Task: estimate the HSE06 ΔSCF on r²SCAN+rVV10 geometries result for an N atom (in C8H25N4Sn; bonded to 2 C and Sn; one of 2 alike) of reacted Sn(NMe2)4 (turned into C8H25N4Sn (with H from the slab, on Hf and O)) on hydroxylated m-HfO₂(1̄11) termination (per nm²: 2.3 terminal OH, 2.3 μ-OH, 2.3 H₂O) (coverage 0.76 per nm²) (remark: not checked against measurements; other products may be lower).
Answer: N 1s core-electron binding energy shift (ΔCEBE) relative to N attached to 2 C and one Sn in gaseous Sn(N(CH3)2)4 -0.88 eV

Task: estimate the transition-state theory on r²SCAN+rVV10 result for the etch step (*Ge)2(*GeH)Ge(SH) + H2O(g) → (*Ge)2Ge(OH)(SH) + *GeH2 (H2O breaking the Ge-Ge dimer bond) on Ge(100)-(2×1), with one SH and one H on each dimer, and every SH on the same side of the row (at a site where one Ge atom starts bonded to S at 2.26, Ge at 2.45, Ge at 2.46, Ge at 2.50 Å, 1.28 nm² cell) (remark: this method missed its lab check on barriers).
Answer: log10(rate/s⁻¹) per free site, from the gas at 1 Torr and 25 °C -13.5, log10(rate/s⁻¹) per free site, from the gas at 1 Torr and 250 °C -6.9, log10(rate/s⁻¹) per free site, from the gas at 1 Torr and 600 °C -3.3, log10 k_ads→TS (s⁻¹) at 25 °C, adsorbed state as reactant -9.5, log10 k_ads→TS (s⁻¹) at 250 °C, adsorbed state as reactant -0.5 and log10 k_ads→TS (s⁻¹) at 600 °C, adsorbed state as reactant 4.3

Task: estimate the r²SCAN+rVV10 result for the band of the bend of CH bonded to two C and Ru (the 5th highest in wavenumber of 6 such; 2 modes per cell) at the reacting site after the step RuCp2 → Ru(C5H5)* + C5H5* on bare Rh(111) (1.0 nm² cell) (remark: such values missed their lab check in r2SCAN+rVV10; the product may have lower forms).
Answer: harmonic vibrational frequency (intensity-weighted average) 879 cm-1

Q: What does DFT (r2SCAN) give for W impurity in dipalladium silicide in P6̄2m, #189 (rich limits set by the pure elements or spontaneous vacancies, ignoring other compounds) (remark: this method missed its lab check)?
A: The Q (V_Pd mechanism, equilibrium, Pd-rich, from the most stable site) is 3.78 eV and the Q (V_Pd mechanism, equilibrium, Si-rich, from the most stable site) is 1.92 eV.

Q: What does DD-r²SCAN give for Mo_Ti in rutile titanium(IV) oxide (net spin 0 μB at charge +2 and 1 μB at charge +1) (remark: depends on the cell's size; the host also self-traps holes; such values missed their lab check)?
A: The emission FWHM at 0 K for hole capture in charge state +1 is 0.49 eV.

Q: What does LAK on r²SCAN geometries give for an O atom (bonded to 1 Ga and 2 Zn; 2.50 Å from the defect) at an O vacancy (charge +2; the missing O was bonded to 1 In and 3 Zn; nearest metals Zn at 2.0 Å, Zn at 2.5 Å, In at 2.5 Å, Zn at 2.9 Å and Zn at 3.2 Å) in amorphous InGaZnO4 of low density (4.75 g/cm³) (remark: such values missed their lab check; a learned potential made the glass)?
A: The oxygen-17 quadrupolar coupling C_Q is 4.14 MHz.

Q: What does HSE06 on r²SCAN geometries give for the recoil ejection of GeF from the surface of fluorinated rutile GeO2(110), with 5.6 terminal F and 5.6 bridging F per nm² (kick along the outward normal to the group GeF as a whole with ligands that it shared with its neighbours, which has 4 Ge-O, 1 Ge-F and 1 F-Ge bonds to the surface and whose Ge lies 1.96 Å below the highest atom, 1.07 nm² cell at 0 K) (remark: not checked against measurements)?
A: The E_removal (neutral GeF to infinite separation, unrelaxed) is 13.38 eV.

Task: estimate the harmonic transition-state theory on RPBE//rev-vdW-DF2 result for the reaction Al(iPr-amd)* → Al* + iPr-amd* on Al-terminated Ni2Al3(10-11) (iPr-amd: N,N'-diisopropylacetamidinate) (remark: DFT didn't follow the whole path).
Answer: decadic logarithm of the forward rate coefficient in s⁻¹ at 200 °C 6.8, decadic logarithm of the forward rate coefficient in s⁻¹ at 300 °C 8.1, decadic logarithm of the forward rate coefficient in s⁻¹ at 400 °C 8.9 and base-10 logarithm of the per-site reverse rate constant in s⁻¹ at 300 °C and unit coverages -2.6